At the HSE06@PBE level, monoclinic AlGa5P6 in Cm (ε_biax = +2% in the (100) plane) shows a computed bandgap of 1.97 eV.
According to HSE06@PBE, triclinic HfZr3Se8 in P1 has a computed bandgap of 1.26 eV.
According to PBEsol, orthorhombic HfGeSi in F222 has a computed bandgap of 0.00 eV.
According to HSE06@PBE, tetragonal ZrWO5 in I4mm (at 20 GPa) has a computed bandgap of 3.35 eV.
According to PBE0, Ta2VNbO10 in Amm2 has a computed bandgap of 3.95 eV.
According to HSE06@PBE, PbSiC2 in P3m1 (-2% biaxial strain in the (0001) plane) has a computed bandgap of 1.22 eV.
At the HSE06@PBE level, monoclinic SnGeSe2 in Cm shows a computed bandgap of 0.27 eV.
According to HSEsol, trigonal GaAl2B3P6 in P3m1 has a computed bandgap of 1.12 eV.